Simulation summary

hexagonal La2O3 (space group P-3m1), Y on La's site next to Y on La's site, charge +1, spin 1/2, about Cs symmetry, nucleus: La with 7 O at 2.36 to 2.69 Å, 2.64 Å from the atom with the most spin by HSE06 hybrid DFT (remark: the isotropic part lacks core polarization) → isotropic ¹³⁹La hyperfine coupling a -15.0 MHz, axial ¹³⁹La hyperfine coupling b (A∥ = a + 2b) -1.12 MHz
monoclinic HfO2 (space group P21/c), La on Hf's site next to W on Hf's site, charge -2, spin 3/2, about C1 symmetry, nucleus: La with 7 O at 2.24 to 2.48 Å, part of the defect, 3.83 Å from the atom with the most spin by HSE06 hybrid DFT (remark: hardly checked against measurements for such a metal; the isotropic part lacks core polarization) → isotropic ¹³⁹La hyperfine coupling a 3.46 MHz, axial ¹³⁹La hyperfine coupling b (A∥ = a + 2b) -0.40 MHz
alpha-Al2O3 (space group R-3c), La on Al's site next to Zn on Al's site, charge 0, spin 1/2, about C1 symmetry, nucleus: La with 10 O at 2.14 to 3.00 Å, part of the defect, 4.12 Å from the atom with the most spin by HSE06 hybrid DFT (remark: the isotropic part lacks core polarization) → isotropic ¹³⁹La hyperfine coupling a 54.6 MHz, axial ¹³⁹La hyperfine coupling b (A∥ = a + 2b) 41.9 MHz